First-principles data

We ran r2SCAN molecular dynamics on one impact of a neutral 25 eV Ar atom on chlorine-terminated silicon (100) in the 2×1 reconstruction (one Cl at each end of every dimer) (incident along the normal, aimed at a point 0.1 Å from the middle of the widest gap between the top atoms, on a line that passes 1.90 Å from Si 1.2 Å below the top and 0.15 Å from Si 2.5 Å below the top, slab at 0 K) (remark: the slab is thin for this impact; one trajectory, not a mean) and found that its kinetic energy of the atoms remaining in or on the target in the last MD frame (568 fs) is 2.62 eV, its end-of-run PE gain (after 568 fs) is 10.75 eV and its total energy absorbed by the damping that represents the bulk at the final time of 568 fs is 11.68 eV.
When one impact of a neutral 25 eV He atom on clean (100) surface of tungsten (incident along the normal, on a line that passes 1.18 Å from W at the top and 1.37 Å from W 1.5 Å below the top, slab at 0 K) is calculated with r2SCAN molecular dynamics (remark: one trajectory, not a mean), the kinetic energy of the atoms remaining in or on the target in the last MD frame (136 fs) is 1.53 eV, the end-of-run PE gain (after 136 fs) is 2.18 eV and the total energy absorbed by the damping that represents the bulk at the final time of 136 fs is 0.36 eV.
We ran r2SCAN molecular dynamics on one impact of a neutral 6.8 eV Xe atom on bare Pt(111) (incident at 45° from the normal, on a line that passes 0.88 Å from Pt at the top and 1.29 Å from Pt at the top, slab at 0 K) (remark: one trajectory, not a mean) and found that its kinetic energy of the atoms remaining in or on the target in the last MD frame (380 fs) is 1.64 eV, its end-of-run PE gain (after 380 fs) is 1.17 eV and its total energy absorbed by the damping that represents the bulk at the final time of 380 fs is 0.77 eV.